## Ga DB backed by three N atoms near the GaN(0001)/HfO<sub>2</sub> interface, 0.7 Å into the GaN from interface 1, the Ga face, (0001), of GaN against HfO2, total charge 0, reaction: Ga• + NH3 → Ga-NH2 + H
LC-ωPBE + transition-state theory with a kT/h prefactor results
remark: one path at one site in one model; the released atom ends up bonded, not free; the path may cross electronic states; an end point may not be fully relaxed; may include a change elsewhere in the stack; more than one step, with one saddle converged; the products have a lower arrangement; the end differs between HSE06 and r2SCAN; not checked against measurements
log10 k_−1 (k_−1 in s⁻¹, reverse step, ZPE-corrected) at 125 °C: 0.4
log10 k_−1 (k_−1 in s⁻¹, reverse step, ZPE-corrected) at 400 °C: 5.7

## silicon dangling bond with two Si neighbors and one O neighbor, near the interface between Si(001) and HfSiO<sub>4</sub>, 0.7 Å into the Si from interface 1, the upper (001) face of Si against HfSiO4, total charge 0, reaction: among the atoms of Si• + HCl, a step that breaks O-Hf and O-H and forms Si-H and Si-Cl
RPBE + transition-state theory with a kT/h prefactor results
remark: one path at one site in one model; a more direct path may be much lower; not checked against measurements
log10 k_−1 (k_−1 in s⁻¹, reverse step, ZPE-corrected) at 125 °C: -0.1
log10 k_−1 (k_−1 in s⁻¹, reverse step, ZPE-corrected) at 400 °C: 5.4

## silicon dangling bond with two N neighbors and one O neighbor, near the interface between Si(001) and Si<sub>2</sub>N<sub>2</sub>O, 3.4 Å into the amorphous Si2N2O from interface 2, total charge 0, reaction: Si• + HF → Si-F + H
r2SCAN+rVV10 + transition-state theory with a kT/h prefactor results
remark: one path at one site in one model; the released atom ends up bonded, not free; an end point may not be fully relaxed; more than one step, with one saddle converged; not checked against measurements
log10 k_−1 (k_−1 in s⁻¹, reverse step, ZPE-corrected) at 125 °C: -12.7
log10 k_−1 (k_−1 in s⁻¹, reverse step, ZPE-corrected) at 400 °C: -2.0

## O vacancy in the interfacial region between Al<sub>2</sub>O<sub>3</sub> and the As-terminated GaAs(001) substrate, 2.5 Å into the amorphous Al2O3 from interface 1, the upper As-terminated (001) face of GaAs against Al2O3, total charge +1, reaction: H in the O vacancy → the vacancy + H on a nearby anion
HISS + transition-state theory with a kT/h prefactor results
remark: one path at one site in one model; the products have a lower arrangement; not checked against measurements
log10 k_−1 (k_−1 in s⁻¹, reverse step, ZPE-corrected) at 125 °C: 4.5
log10 k_−1 (k_−1 in s⁻¹, reverse step, ZPE-corrected) at 400 °C: 8.2

## threefold-coordinated Si atom bonded to one Ge, one O and one Si near the interface of SiO<sub>2</sub> with Si<sub>0.5</sub>Ge<sub>0.5</sub>(001) pseudomorphically strained to Si, 0.7 Å into the Si0.5Ge0.5 from interface 2, total charge 0, reaction: Si• + H2O → Si-OH + H
LC-ωPBE + transition-state theory with a kT/h prefactor results
remark: one path at one site in one model; the bonds that change differ from those named; the released atom ends up bonded, not free; only one step of a longer route, starting from an intermediate; not checked against measurements
log10 k_−1 (k_−1 in s⁻¹, reverse step, ZPE-corrected) at 125 °C: 2.1
log10 k_−1 (k_−1 in s⁻¹, reverse step, ZPE-corrected) at 400 °C: 6.7

## In DB (neighbors: 2 As, 1 O) near the HfO<sub>2</sub>/InAs(001) interface (In-terminated InAs), 0.3 Å into the InAs from interface 1, the upper cation-terminated (001) face of InAs against HfO2, total charge +1, reaction: In-H → bare In + H in a nearby bond
HISS + transition-state theory with a kT/h prefactor results
remark: one path at one site in one model; the bonds that change differ from those named; an end point may not be fully relaxed; not checked against measurements
log10 k_−1 (k_−1 in s⁻¹, reverse step, ZPE-corrected) at 125 °C: 9.0
log10 k_−1 (k_−1 in s⁻¹, reverse step, ZPE-corrected) at 400 °C: 10.8

## near-interface V_O, SiO<sub>2</sub> on the polar faces of GaN, 3.0 Å into the amorphous SiO2 from interface 1, the Ga face, (0001), of GaN against SiO2, total charge +1, reaction: Si-H-Si → Si-Si + H on a nearby anion
HISS + transition-state theory with a kT/h prefactor results
remark: one path at one site in one model; the products have a lower arrangement; not checked against measurements
log10 k_−1 (k_−1 in s⁻¹, reverse step, ZPE-corrected) at 125 °C: -8.3
log10 k_−1 (k_−1 in s⁻¹, reverse step, ZPE-corrected) at 400 °C: 0.6

## germanium dangling bond with two Ge neighbors and one O neighbor, near the interface between Ge(001) and GeO<sub>2</sub>, 0.9 Å into the Ge from interface 1, total charge 0, reaction: Ge-H + NH3 → Ge-NH2 + H2
HSE06 + transition-state theory with a kT/h prefactor results
remark: one path at one site in one model; the bonds that change differ from those named; an end point may not be fully relaxed; may include a change elsewhere in the stack; more than one step, with one saddle converged; not checked against measurements
log10 k_−1 (k_−1 in s⁻¹, reverse step, ZPE-corrected) at 125 °C: -11.1
log10 k_−1 (k_−1 in s⁻¹, reverse step, ZPE-corrected) at 400 °C: -1.0